Calculated properties

CoPt, (001)-oriented slab, ~9 Å slab cut parallel to {311} of the cubic parent structure, with Pd occupying the outermost Pt sites
functional: LDA
density of states within about 0.2 eV of the Fermi level: 1.364 states/eV per atom
spin polarisation near the Fermi level: -72.87 %
largest spin moment on one atom: 1.887 μB

HfZrN2 (space group P4/mmm), (110) surface plane, slab thickness = 9.0 Å
functional: rVV10
density of states within about 0.2 eV of the Fermi level: 0.440 states/eV per atom

Pt2Mo-type VNi2, (001) surface plane, slab thickness = 3.7 Å
functional: GGA-PBEsol
density of states within about 0.2 eV of the Fermi level: 1.963 states/eV per atom

NbO2 (space group P63/mmc)
functional: GGA-PBE
density of states within about 0.2 eV of the Fermi level: 0.698 states/eV per atom

niobium diantimonide (space group C2/m), (010) surface plane, slab thickness = 7.2 Å
functional: r²SCAN
density of states within about 0.2 eV of the Fermi level: 0.568 states/eV per atom

RuB2-type osmium diboride, (100) surface plane, slab thickness = 4.3 Å
functional: GGA-PBE
density of states within about 0.2 eV of the Fermi level: 0.355 states/eV per atom

HfTiMo2C4 (space group C2/m), (010) surface plane, slab thickness = 7.8 Å
functional: r²SCAN
density of states within about 0.2 eV of the Fermi level: 0.538 states/eV per atom

θ-tantalum nitride, (11-20) surface plane, slab thickness = 10.2 Å
functional: revPBE
density of states within about 0.2 eV of the Fermi level: 0.415 states/eV per atom